Relaxed structures from a DFT study of C on Si's site at the Si core of the basal 30° Shockley partial in SiC (P63mc)

They can include metastable forms and reference structures, such as a clean host or a free molecule. Learned potentials proposed many of the starting structures, and made any amorphous part.

The defect in the perfect supercell (C449Si447, charge -2), relaxed in r2SCAN:
896
Lattice="18.6574 -20.1532 -1.5388 18.6574 20.1532 1.5388 0 0 12.3107" pbc="T T T"
Si 17.773 -17.652 -0.001
C 17.769 -15.753 -0.004
Si 15.992 -15.122 -0.003
Si 21.318 -15.125 -0.003
C 15.993 -13.233 0
C 21.322 -13.234 0
Si 14.216 -12.599 0
Si 19.546 -12.602 0
Si 24.876 -12.599 0
C 14.217 -10.704 0.003
C 19.548 -10.706 0.003
C 24.879 -10.704 0.003
Si 10.662 -10.077 0.003
Si 15.994 -10.08 0.003
Si 21.324 -10.081 0.003
Si 26.656 -10.078 0.003
C 10.659 -8.188 0.001
C 15.992 -8.191 0
C 21.323 -8.191 0
C 26.655 -8.19 0
Si 7.102 -7.554 0.001
Si 12.436 -7.559 0
Si 17.768 -7.56 0
Si 23.1 -7.56 0
Si 28.432 -7.558 0
C 7.094 -5.659 -0.001
C 12.432 -5.664 -0.003
C 17.766 -5.665 -0.004
C 23.098 -5.665 -0.004
C 28.431 -5.663 -0.004
Si 5.314 -5.033 0
Si 10.654 -5.039 -0.002
Si 15.988 -5.041 -0.003
Si 21.321 -5.041 -0.003
Si 26.654 -5.04 -0.003
Si 31.987 -5.038 -0.002
C 10.654 -3.151 0.001
C 15.989 -3.152 0
C 21.323 -3.152 0
C 26.656 -3.151 -0.001
C 31.99 -3.15 0.001
C 5.29 -3.147 0.015
Si 3.497 -2.511 0.012
Si 8.875 -2.519 0.002
Si 14.212 -2.52 0.001
Si 19.546 -2.52 0
Si 24.879 -2.52 0
Si 30.213 -2.519 0
C 3.552 -0.626 -0.002
C 8.882 -0.625 0.004
C 14.215 -0.625 0.003
C 19.548 -0.626 0.003
C 24.88 -0.626 0.003
C 30.212 -0.625 0.003
C 35.538 -0.626 0.007
Si 5.327 -0.004 0.002
Si 10.66 -0.001 0.003
Si 15.992 -0.001 0.003
Si 21.325 -0.001 0.003
Si 26.657 -0.001 0.002
Si 31.988 -0.001 0.003
C 18.667 -18.304 1.525
Si 20.433 -17.652 1.536
C 20.432 -15.753 1.534
C 15.102 -15.743 1.535
Si 18.657 -15.125 1.534
C 13.327 -13.229 1.539
C 18.657 -13.235 1.538
C 23.987 -13.232 1.537
Si 16.881 -12.601 1.539
Si 22.211 -12.601 1.538
C 11.551 -10.702 1.542
C 16.883 -10.706 1.542
C 22.213 -10.705 1.542
Si 13.328 -10.079 1.542
Si 18.659 -10.081 1.541
Si 23.99 -10.08 1.541
C 7.992 -8.186 1.539
C 13.325 -8.19 1.539
C 18.657 -8.192 1.539
C 23.989 -8.191 1.539
C 29.321 -8.189 1.539
Si 9.769 -7.557 1.539
Si 15.102 -7.56 1.539
Si 20.434 -7.561 1.538
Si 25.766 -7.559 1.539
C 9.764 -5.662 1.536
C 15.099 -5.665 1.535
C 20.432 -5.665 1.535
C 25.765 -5.664 1.535
C 31.097 -5.663 1.536
Si 7.986 -5.037 1.536
Si 13.322 -5.04 1.536
Si 18.655 -5.041 1.536
Si 23.988 -5.04 1.536
Si 29.32 -5.039 1.536
C 13.322 -3.151 1.539
C 18.656 -3.152 1.539
C 23.99 -3.152 1.538
C 29.323 -3.151 1.539
C 7.981 -3.149 1.539
Si 6.2 -2.518 1.539
Si 11.545 -2.52 1.539
Si 16.879 -2.52 1.539
Si 22.212 -2.52 1.539
Si 27.545 -2.52 1.539
Si 32.877 -2.519 1.539
C 0.89 -0.829 1.541
C 6.215 -0.625 1.542
C 11.549 -0.625 1.542
C 16.881 -0.626 1.542
C 22.214 -0.626 1.542
C 27.546 -0.626 1.542
C 32.876 -0.625 1.542
Si 2.648 -0.056 1.541
Si 7.993 -0.002 1.541
Si 13.326 -0.001 1.542
Si 18.659 -0.001 1.542
Si 23.991 -0.001 1.542
Si 29.322 -0.001 1.541
Si 34.651 0.001 1.541
C 2.649 1.85 1.539
C 7.994 1.886 1.539
C 13.326 1.888 1.539
C 18.657 1.888 1.539
C 23.989 1.888 1.539
C 29.32 1.887 1.539
C 34.65 1.886 1.539
Si 4.431 2.499 1.539
Si 9.771 2.518 1.539
Si 15.103 2.519 1.539
Si 20.434 2.519 1.539
Si 25.765 2.518 1.539
Si 31.097 2.517 1.538
C 4.434 4.399 1.536
C 9.77 4.413 1.536
C 15.101 4.414 1.536
C 20.432 4.414 1.536
C 25.763 4.413 1.535
C 31.094 4.412 1.535
Si 7.993 5.036 1.536
Si 13.325 5.038 1.536
Si 18.655 5.038 1.536
Si 23.986 5.038 1.536
Si 29.317 5.037 1.536
C 7.996 6.924 1.539
C 13.327 6.927 1.539
C 18.657 6.928 1.539
C 23.987 6.927 1.539
C 29.318 6.926 1.539
Si 11.55 7.558 1.539
Si 16.881 7.559 1.539
Si 22.211 7.559 1.539
Si 27.541 7.558 1.539
C 11.553 9.452 1.542
C 16.883 9.454 1.542
C 22.212 9.454 1.542
C 27.542 9.453 1.543
Si 13.33 10.078 1.542
Si 18.659 10.079 1.542
Si 23.987 10.081 1.544
C 13.33 11.966 1.54
C 18.66 11.967 1.542
C 23.982 11.972 1.543
Si 15.106 12.598 1.539
Si 20.433 12.598 1.54
C 15.106 14.492 1.537
C 20.433 14.49 1.536
Si 18.677 15.149 1.571
Si 16.921 17.642 1.579
Si 18.669 20.097 1.556
C 18.756 17.07 1.706
Si 17.775 -17.655 3.069
C 17.771 -15.755 3.069
Si 15.993 -15.123 3.073
Si 21.32 -15.122 3.073
C 15.993 -13.233 3.077
C 21.322 -13.233 3.076
Si 14.216 -12.599 3.078
Si 19.546 -12.601 3.077
Si 24.876 -12.599 3.077
C 14.217 -10.704 3.081
C 19.548 -10.706 3.081
C 24.879 -10.704 3.08
Si 10.662 -10.077 3.08
Si 15.994 -10.08 3.08
Si 21.324 -10.08 3.08
Si 26.655 -10.078 3.08
C 10.659 -8.188 3.078
C 15.992 -8.191 3.078
C 21.323 -8.192 3.078
C 26.655 -8.19 3.078
Si 7.102 -7.554 3.076
Si 12.436 -7.559 3.077
Si 17.768 -7.56 3.077
Si 23.1 -7.56 3.077
Si 28.432 -7.558 3.078
C 7.094 -5.659 3.072
C 12.432 -5.664 3.074
C 17.766 -5.665 3.074
C 23.098 -5.665 3.074
C 28.431 -5.663 3.075
Si 5.314 -5.033 3.073
Si 10.654 -5.039 3.074
Si 15.988 -5.041 3.075
Si 21.321 -5.041 3.075
Si 26.654 -5.04 3.075
Si 31.987 -5.038 3.075
C 10.654 -3.151 3.077
C 15.989 -3.152 3.078
C 21.323 -3.152 3.078
C 26.656 -3.151 3.078
C 31.99 -3.15 3.077
C 5.29 -3.147 3.063
Si 3.497 -2.511 3.066
Si 8.875 -2.519 3.076
Si 14.212 -2.52 3.078
Si 19.546 -2.52 3.078
Si 24.879 -2.52 3.078
Si 30.213 -2.519 3.078
C 3.551 -0.626 3.085
C 8.882 -0.625 3.08
C 14.215 -0.625 3.081
C 19.548 -0.626 3.081
C 24.88 -0.626 3.081
C 30.212 -0.625 3.081
C 35.538 -0.626 3.076
Si 5.327 -0.004 3.08
Si 10.66 -0.001 3.08
Si 15.992 -0.001 3.08
Si 21.325 -0.001 3.08
Si 26.657 -0.001 3.08
Si 31.988 -0.001 3.08
C 5.327 1.883 3.078
C 10.66 1.887 3.078
C 15.992 1.888 3.078
C 21.323 1.888 3.078
C 26.655 1.887 3.078
C 31.985 1.887 3.078
Si 7.104 2.516 3.077
Si 12.437 2.518 3.078
Si 17.768 2.519 3.078
Si 23.1 2.518 3.078
Si 28.431 2.518 3.078
Si 33.762 2.516 3.077
C 7.104 4.411 3.074
C 12.436 4.414 3.075
C 17.767 4.414 3.074
C 23.097 4.414 3.074
C 28.428 4.413 3.074
Si 5.326 5.031 3.074
Si 10.659 5.037 3.075
Si 15.99 5.038 3.075
Si 21.321 5.038 3.075
Si 26.652 5.037 3.075
Si 31.983 5.035 3.075
C 10.661 6.926 3.078
C 15.992 6.928 3.078
C 21.322 6.927 3.078
C 26.652 6.927 3.078
Si 8.885 7.556 3.078
Si 14.216 7.559 3.078
Si 19.546 7.559 3.078
Si 24.876 7.559 3.078
Si 30.207 7.557 3.078
C 8.887 9.451 3.081
C 14.218 9.453 3.081
C 19.547 9.453 3.081
C 24.877 9.454 3.081
Si 10.664 10.076 3.08
Si 15.995 10.079 3.08
Si 21.323 10.078 3.08
Si 26.653 10.078 3.08
C 15.995 11.967 3.078
C 21.319 11.966 3.079
Si 12.441 12.596 3.078
Si 17.772 12.598 3.078
Si 23.086 12.61 3.078
C 17.769 14.49 3.075
C 23.069 14.518 3.075
Si 15.994 15.115 3.075
Si 21.279 15.148 3.075
C 15.992 17.001 3.078
C 21.124 17.07 3.078
C 19.547 17.625 3.078
C 18.756 17.069 4.448
C 18.66 -18.271 4.616
Si 20.435 -17.638 4.616
C 15.104 -15.743 4.612
C 20.433 -15.744 4.613
Si 18.656 -15.124 4.611
C 13.327 -13.229 4.616
C 18.656 -13.234 4.615
C 23.988 -13.229 4.616
Si 16.881 -12.6 4.616
Si 22.211 -12.6 4.616
C 11.551 -10.702 4.619
C 16.882 -10.705 4.62
C 22.213 -10.705 4.619
Si 13.328 -10.079 4.619
Si 18.659 -10.081 4.619
Si 23.99 -10.079 4.619
C 7.992 -8.187 4.616
C 13.325 -8.19 4.617
C 18.657 -8.192 4.617
C 23.989 -8.191 4.617
C 29.322 -8.188 4.617
Si 9.769 -7.558 4.616
Si 15.102 -7.56 4.616
Si 20.434 -7.561 4.616
Si 25.766 -7.559 4.617
C 9.764 -5.662 4.612
C 15.099 -5.665 4.613
C 20.432 -5.665 4.613
C 25.765 -5.664 4.614
C 31.099 -5.662 4.613
Si 7.986 -5.038 4.612
Si 13.322 -5.04 4.613
Si 18.655 -5.041 4.614
Si 23.988 -5.04 4.614
Si 29.321 -5.039 4.614
C 7.979 -3.15 4.611
C 13.322 -3.151 4.616
C 18.656 -3.152 4.616
C 23.99 -3.152 4.617
C 29.324 -3.151 4.617
Si 6.198 -2.519 4.609
Si 11.544 -2.52 4.616
Si 16.879 -2.52 4.617
Si 22.212 -2.52 4.617
Si 27.546 -2.52 4.617
Si 32.893 -2.518 4.606
C 0.895 -0.626 4.621
C 6.216 -0.626 4.618
C 11.549 -0.625 4.62
C 16.881 -0.626 4.62
C 22.214 -0.626 4.62
C 27.546 -0.626 4.62
C 32.879 -0.626 4.618
Si 2.667 0.001 4.62
Si 7.993 -0.002 4.619
Si 13.326 -0.001 4.619
Si 18.658 -0.001 4.619
Si 23.991 -0.001 4.619
Si 29.323 -0.001 4.619
Si 34.654 -0.004 4.616
C 2.666 1.886 4.618
C 7.994 1.886 4.617
C 13.326 1.888 4.617
C 18.657 1.888 4.617
C 23.989 1.888 4.617
C 29.321 1.887 4.617
C 34.652 1.883 4.615
Si 4.441 2.516 4.617
Si 9.771 2.518 4.616
Si 15.102 2.519 4.617
Si 20.434 2.519 4.616
Si 25.766 2.518 4.616
Si 31.097 2.517 4.616
C 4.44 4.41 4.614
C 9.77 4.413 4.613
C 15.101 4.414 4.613
C 20.432 4.414 4.613
C 25.763 4.413 4.613
C 31.094 4.412 4.613
Si 7.993 5.036 4.613
Si 13.325 5.038 4.614
Si 18.655 5.038 4.614
Si 23.986 5.038 4.614
Si 29.317 5.037 4.614
C 7.996 6.925 4.616
C 13.327 6.927 4.617
C 18.657 6.928 4.617
C 23.987 6.927 4.616
C 29.318 6.926 4.616
Si 11.55 7.558 4.617
Si 16.881 7.559 4.617
Si 22.211 7.559 4.617
Si 27.541 7.558 4.617
C 11.553 9.452 4.62
C 16.883 9.454 4.62
C 22.212 9.453 4.62
C 27.542 9.452 4.619
Si 13.33 10.078 4.619
Si 18.659 10.079 4.619
Si 23.987 10.081 4.617
C 13.33 11.966 4.617
C 18.66 11.966 4.615
C 23.982 11.972 4.614
Si 15.106 12.598 4.616
Si 20.433 12.598 4.615
C 15.106 14.492 4.612
C 20.432 14.49 4.614
Si 18.677 15.149 4.58
Si 16.921 17.642 4.577
Si 18.668 20.096 4.603
C 32.001 -3.149 6.15
Si 17.776 12.611 6.146
C 17.783 14.52 6.133
Si 16.002 15.122 6.145
C 16.028 17.007 6.133
Si 19.562 17.642 6.109
Si 17.771 -17.639 6.155
C 17.768 -15.745 6.152
Si 15.992 -15.119 6.152
Si 21.321 -15.119 6.152
C 15.992 -13.231 6.155
C 21.322 -13.23 6.155
Si 14.215 -12.598 6.156
Si 19.545 -12.601 6.155
Si 24.876 -12.597 6.156
C 14.216 -10.703 6.158
C 19.547 -10.706 6.158
C 24.879 -10.703 6.158
Si 10.662 -10.077 6.158
Si 15.993 -10.08 6.158
Si 21.324 -10.081 6.158
Si 26.656 -10.078 6.158
C 10.659 -8.189 6.155
C 15.991 -8.191 6.156
C 21.323 -8.192 6.156
C 26.656 -8.189 6.156
Si 7.105 -7.557 6.155
Si 12.436 -7.559 6.155
Si 17.768 -7.56 6.155
Si 23.1 -7.56 6.155
Si 28.433 -7.558 6.155
C 7.102 -5.663 6.152
C 12.432 -5.664 6.152
C 17.765 -5.665 6.152
C 23.098 -5.665 6.152
C 28.433 -5.663 6.153
Si 5.326 -5.039 6.152
Si 10.654 -5.04 6.152
Si 15.988 -5.041 6.152
Si 21.321 -5.041 6.152
Si 26.655 -5.04 6.153
Si 31.992 -5.037 6.151
C 5.325 -3.151 6.155
C 10.653 -3.151 6.154
C 15.989 -3.152 6.155
C 21.323 -3.152 6.155
C 26.658 -3.151 6.156
Si 3.551 -2.519 6.156
Si 8.875 -2.52 6.153
Si 14.212 -2.52 6.156
Si 19.546 -2.52 6.156
Si 24.88 -2.52 6.156
Si 30.219 -2.519 6.153
C 3.554 -0.625 6.158
C 8.882 -0.626 6.158
C 14.215 -0.625 6.159
C 19.547 -0.626 6.159
C 24.88 -0.626 6.159
C 30.214 -0.626 6.158
C 35.543 -0.625 6.156
Si 0.005 -0.005 6.156
Si 5.33 -0.001 6.158
Si 10.66 -0.001 6.158
Si 15.992 -0.001 6.158
Si 21.325 -0.001 6.158
Si 26.657 -0.001 6.158
Si 31.99 -0.002 6.157
C 5.33 1.887 6.156
C 10.66 1.887 6.156
C 15.991 1.888 6.156
C 21.323 1.888 6.156
C 26.655 1.887 6.156
C 31.988 1.886 6.155
Si 7.106 2.518 6.155
Si 12.437 2.518 6.155
Si 17.768 2.519 6.155
Si 23.1 2.519 6.155
Si 28.432 2.518 6.155
Si 33.765 2.515 6.154
C 7.105 4.412 6.152
C 12.436 4.414 6.152
C 17.767 4.414 6.152
C 23.097 4.414 6.152
C 28.429 4.413 6.152
Si 5.329 5.035 6.152
Si 10.659 5.037 6.152
Si 15.99 5.038 6.153
Si 21.321 5.038 6.152
Si 26.652 5.037 6.152
Si 31.984 5.035 6.152
C 10.661 6.926 6.155
C 15.992 6.928 6.155
C 21.322 6.927 6.155
C 26.653 6.927 6.155
Si 8.885 7.557 6.156
Si 14.216 7.56 6.156
Si 19.546 7.559 6.156
Si 24.876 7.559 6.155
Si 30.207 7.556 6.155
C 8.887 9.451 6.159
C 14.22 9.456 6.159
C 19.547 9.454 6.159
C 24.876 9.454 6.157
Si 10.664 10.076 6.158
Si 15.997 10.082 6.158
Si 21.324 10.078 6.158
Si 26.653 10.078 6.157
C 15.999 11.974 6.154
C 21.322 11.967 6.156
Si 12.441 12.597 6.155
Si 23.098 12.597 6.155
C 23.094 14.491 6.153
Si 21.32 15.114 6.152
C 21.322 17 6.158
C 18.66 -18.271 7.695
Si 20.435 -17.637 7.694
C 15.103 -15.743 7.691
C 20.433 -15.744 7.69
Si 18.656 -15.123 7.693
C 13.327 -13.229 7.694
C 18.656 -13.233 7.695
C 23.987 -13.229 7.694
Si 16.881 -12.6 7.695
Si 22.211 -12.6 7.695
C 11.551 -10.702 7.697
C 16.882 -10.705 7.697
C 22.213 -10.705 7.697
Si 13.328 -10.079 7.697
Si 18.659 -10.081 7.697
Si 23.99 -10.079 7.697
C 7.994 -8.188 7.695
C 13.325 -8.19 7.695
C 18.657 -8.192 7.695
C 23.989 -8.191 7.695
C 29.323 -8.188 7.695
Si 9.77 -7.558 7.694
Si 15.102 -7.56 7.694
Si 20.434 -7.561 7.694
Si 25.766 -7.559 7.694
C 9.767 -5.663 7.691
C 15.098 -5.665 7.691
C 20.432 -5.665 7.691
C 25.765 -5.664 7.691
C 31.103 -5.66 7.691
Si 7.99 -5.04 7.691
Si 13.321 -5.04 7.691
Si 18.655 -5.041 7.691
Si 23.988 -5.041 7.691
Si 29.324 -5.039 7.691
C 7.99 -3.151 7.694
C 13.321 -3.151 7.694
C 18.656 -3.152 7.694
C 23.99 -3.152 7.694
C 29.33 -3.15 7.694
Si 6.215 -2.52 7.695
Si 11.543 -2.52 7.695
Si 16.879 -2.52 7.695
Si 22.212 -2.52 7.694
Si 27.549 -2.52 7.694
Si 32.885 -2.518 7.694
C 0.891 -0.626 7.697
C 6.218 -0.626 7.697
C 11.548 -0.626 7.697
C 16.881 -0.626 7.697
C 22.214 -0.626 7.697
C 27.548 -0.626 7.697
C 32.879 -0.625 7.697
Si 2.667 -0.001 7.697
Si 7.995 -0.001 7.697
Si 13.326 -0.001 7.697
Si 18.658 -0.001 7.697
Si 23.991 -0.001 7.697
Si 29.324 -0.002 7.697
Si 34.655 -0.002 7.697
C 2.666 1.886 7.694
C 7.995 1.887 7.695
C 13.325 1.888 7.695
C 18.657 1.888 7.695
C 23.989 1.888 7.695
C 29.322 1.887 7.694
C 34.652 1.885 7.694
Si 4.442 2.517 7.694
Si 9.771 2.518 7.694
Si 15.102 2.519 7.694
Si 20.434 2.519 7.694
Si 25.766 2.518 7.694
Si 31.099 2.517 7.694
C 4.44 4.412 7.691
C 9.771 4.413 7.691
C 15.101 4.414 7.691
C 20.432 4.414 7.691
C 25.763 4.413 7.691
C 31.095 4.412 7.691
Si 7.994 5.037 7.691
Si 13.325 5.038 7.691
Si 18.655 5.039 7.691
Si 23.986 5.038 7.691
Si 29.318 5.037 7.691
C 7.996 6.925 7.694
C 13.327 6.928 7.694
C 18.657 6.928 7.694
C 23.987 6.927 7.694
C 29.318 6.926 7.694
Si 11.55 7.558 7.695
Si 16.881 7.56 7.695
Si 22.211 7.559 7.694
Si 27.541 7.558 7.694
C 11.554 9.453 7.697
C 16.883 9.456 7.697
C 22.212 9.453 7.697
C 27.542 9.452 7.697
Si 13.331 10.079 7.697
Si 18.658 10.083 7.696
Si 23.988 10.077 7.697
C 13.332 11.968 7.694
C 18.657 11.974 7.692
C 23.986 11.965 7.694
Si 15.109 12.601 7.693
Si 20.435 12.598 7.694
C 15.113 14.497 7.687
C 20.434 14.492 7.691
Si 18.662 15.122 7.685
C 18.665 17.007 7.668
Si 16.892 17.636 7.687
Si 17.775 -17.654 9.24
C 17.77 -15.754 9.234
Si 15.993 -15.123 9.231
Si 21.32 -15.122 9.231
C 15.993 -13.233 9.233
C 21.322 -13.233 9.234
Si 14.216 -12.599 9.233
Si 19.546 -12.601 9.234
Si 24.876 -12.599 9.234
C 14.217 -10.704 9.236
C 19.548 -10.706 9.236
C 24.879 -10.704 9.237
Si 10.662 -10.077 9.236
Si 15.993 -10.08 9.236
Si 21.324 -10.08 9.236
Si 26.656 -10.078 9.236
C 10.659 -8.189 9.234
C 15.991 -8.191 9.233
C 21.323 -8.191 9.233
C 26.656 -8.189 9.233
Si 7.105 -7.557 9.233
Si 12.436 -7.559 9.233
Si 17.768 -7.56 9.233
Si 23.1 -7.56 9.233
Si 28.433 -7.558 9.233
C 7.102 -5.663 9.23
C 12.432 -5.664 9.23
C 17.765 -5.665 9.229
C 23.098 -5.665 9.229
C 28.433 -5.663 9.229
Si 5.326 -5.039 9.231
Si 10.654 -5.04 9.231
Si 15.988 -5.041 9.23
Si 21.321 -5.041 9.23
Si 26.655 -5.04 9.23
Si 31.992 -5.037 9.232
C 5.325 -3.151 9.233
C 10.653 -3.151 9.235
C 15.989 -3.152 9.233
C 21.323 -3.152 9.233
C 26.658 -3.151 9.232
C 32.002 -3.149 9.238
Si 3.551 -2.519 9.233
Si 8.875 -2.52 9.236
Si 14.212 -2.52 9.233
Si 19.546 -2.52 9.233
Si 24.88 -2.52 9.233
Si 30.219 -2.519 9.236
C 3.554 -0.625 9.236
C 8.882 -0.626 9.237
C 14.215 -0.625 9.236
C 19.548 -0.626 9.236
C 24.88 -0.626 9.236
C 30.214 -0.626 9.236
C 35.543 -0.625 9.237
Si 0.005 -0.005 9.236
Si 5.33 -0.001 9.236
Si 10.66 -0.001 9.236
Si 15.992 -0.001 9.236
Si 21.325 -0.001 9.236
Si 26.657 -0.001 9.235
Si 31.99 -0.002 9.236
C 5.33 1.887 9.233
C 10.66 1.887 9.234
C 15.991 1.888 9.234
C 21.323 1.888 9.233
C 26.655 1.887 9.233
C 31.988 1.886 9.234
Si 7.106 2.518 9.233
Si 12.437 2.519 9.233
Si 17.768 2.519 9.233
Si 23.1 2.519 9.233
Si 28.432 2.518 9.232
Si 33.765 2.515 9.233
C 7.105 4.412 9.23
C 12.436 4.414 9.23
C 17.767 4.414 9.23
C 23.097 4.414 9.23
C 28.429 4.413 9.229
Si 5.329 5.035 9.23
Si 10.659 5.037 9.23
Si 15.99 5.039 9.23
Si 21.32 5.039 9.23
Si 26.652 5.037 9.23
Si 31.984 5.035 9.23
C 10.662 6.926 9.233
C 15.992 6.928 9.233
C 21.322 6.928 9.233
C 26.653 6.926 9.233
Si 8.885 7.557 9.234
Si 14.216 7.56 9.234
Si 19.545 7.561 9.233
Si 24.876 7.558 9.233
Si 30.207 7.556 9.233
C 8.888 9.451 9.236
C 14.219 9.455 9.236
C 19.546 9.458 9.236
C 24.877 9.453 9.236
Si 10.665 10.077 9.236
Si 15.995 10.081 9.236
Si 21.324 10.078 9.236
Si 26.654 10.076 9.236
C 15.996 11.971 9.234
C 21.322 11.966 9.234
Si 12.443 12.598 9.233
Si 17.772 12.604 9.233
Si 23.099 12.596 9.233
C 17.775 14.499 9.23
C 23.097 14.49 9.23
Si 15.999 15.12 9.23
Si 21.322 15.115 9.23
C 16.006 17.007 9.233
C 21.322 17.002 9.233
Si 19.551 17.636 9.233
C 18.667 -18.303 10.786
Si 20.433 -17.652 10.774
C 20.432 -15.753 10.77
C 15.102 -15.743 10.769
Si 18.657 -15.125 10.771
C 13.327 -13.229 10.772
C 18.657 -13.235 10.772
C 23.987 -13.232 10.773
Si 16.881 -12.601 10.772
Si 22.211 -12.601 10.773
C 11.551 -10.702 10.775
C 16.882 -10.706 10.775
C 22.213 -10.705 10.775
Si 13.328 -10.079 10.775
Si 18.659 -10.081 10.775
Si 23.99 -10.079 10.775
C 7.992 -8.187 10.774
C 13.325 -8.19 10.773
C 18.657 -8.192 10.772
C 23.989 -8.191 10.772
C 29.322 -8.188 10.772
Si 9.769 -7.558 10.773
Si 15.102 -7.56 10.772
Si 20.434 -7.561 10.772
Si 25.766 -7.559 10.771
C 9.764 -5.662 10.77
C 15.099 -5.665 10.769
C 20.432 -5.665 10.768
C 25.765 -5.664 10.768
C 31.099 -5.662 10.768
Si 7.986 -5.038 10.771
Si 13.322 -5.04 10.769
Si 18.655 -5.041 10.769
Si 23.988 -5.04 10.769
Si 29.321 -5.039 10.769
C 13.322 -3.151 10.772
C 18.656 -3.152 10.771
C 23.99 -3.152 10.771
C 29.324 -3.151 10.771
C 7.98 -3.15 10.777
Si 6.198 -2.519 10.78
Si 11.544 -2.52 10.773
Si 16.879 -2.52 10.772
Si 22.212 -2.52 10.772
Si 27.546 -2.52 10.772
Si 32.893 -2.518 10.782
C 0.895 -0.626 10.773
C 6.216 -0.626 10.776
C 11.549 -0.625 10.775
C 16.881 -0.626 10.775
C 22.214 -0.626 10.775
C 27.546 -0.626 10.775
C 32.879 -0.626 10.776
Si 2.667 0.001 10.773
Si 7.993 -0.002 10.775
Si 13.326 -0.001 10.775
Si 18.658 -0.001 10.774
Si 23.991 -0.001 10.774
Si 29.323 -0.001 10.774
Si 34.655 -0.004 10.777
C 2.666 1.886 10.771
C 7.994 1.886 10.773
C 13.326 1.888 10.773
C 18.657 1.888 10.772
C 23.989 1.888 10.772
C 29.321 1.887 10.772
C 34.652 1.883 10.774
Si 4.441 2.516 10.771
Si 9.771 2.518 10.772
Si 15.102 2.519 10.772
Si 20.434 2.519 10.772
Si 25.766 2.518 10.771
Si 31.097 2.517 10.771
C 4.44 4.41 10.768
C 9.77 4.413 10.769
C 15.101 4.414 10.769
C 20.432 4.414 10.768
C 25.763 4.413 10.768
C 31.094 4.412 10.768
Si 7.993 5.036 10.77
Si 13.325 5.038 10.769
Si 18.655 5.039 10.769
Si 23.986 5.038 10.769
Si 29.317 5.037 10.769
C 7.996 6.925 10.772
C 13.327 6.928 10.772
C 18.657 6.928 10.772
C 23.987 6.927 10.772
C 29.318 6.926 10.772
Si 11.551 7.558 10.772
Si 16.881 7.56 10.773
Si 22.211 7.559 10.772
Si 27.541 7.558 10.772
C 11.554 9.453 10.775
C 16.883 9.456 10.775
C 22.212 9.453 10.775
C 27.542 9.452 10.776
Si 13.331 10.079 10.775
Si 18.658 10.083 10.776
Si 23.988 10.077 10.775
C 13.332 11.968 10.773
C 18.657 11.975 10.776
C 23.986 11.966 10.773
Si 15.109 12.601 10.773
Si 20.435 12.598 10.772
C 15.113 14.497 10.773
C 20.434 14.492 10.769
Si 18.662 15.122 10.776
C 18.665 17.008 10.798
Si 16.892 17.636 10.78
C 5.327 1.883 12.311
C 10.66 1.887 12.311
C 15.992 1.888 12.311
C 21.323 1.888 12.311
C 26.655 1.887 12.311
C 31.985 1.887 12.311
Si 7.104 2.516 12.311
Si 12.437 2.518 12.311
Si 17.768 2.519 12.311
Si 23.1 2.519 12.31
Si 28.431 2.518 12.31
Si 33.762 2.516 12.311
C 7.104 4.411 12.308
C 12.436 4.414 12.307
C 17.767 4.414 12.307
C 23.097 4.414 12.307
C 28.428 4.413 12.307
Si 5.326 5.031 12.309
Si 10.659 5.037 12.308
Si 15.99 5.039 12.308
Si 21.321 5.038 12.308
Si 26.652 5.038 12.308
Si 31.983 5.035 12.308
C 10.661 6.926 12.311
C 15.992 6.928 12.311
C 21.322 6.927 12.311
C 26.652 6.927 12.311
Si 8.885 7.556 12.311
Si 14.216 7.56 12.311
Si 19.546 7.559 12.311
Si 24.876 7.559 12.312
Si 30.207 7.557 12.311
C 8.888 9.451 12.314
C 14.22 9.456 12.314
C 19.547 9.454 12.314
C 24.876 9.455 12.315
Si 10.665 10.077 12.313
Si 15.997 10.082 12.314
Si 21.324 10.078 12.314
Si 26.653 10.077 12.314
C 15.999 11.974 12.313
C 21.322 11.967 12.312
Si 12.441 12.597 12.311
Si 17.777 12.611 12.32
Si 23.097 12.598 12.311
C 17.783 14.52 12.328
C 23.094 14.491 12.307
Si 16.002 15.122 12.316
Si 21.32 15.114 12.308
C 16.028 17.008 12.332
C 21.322 17 12.307
Si 19.563 17.642 12.358
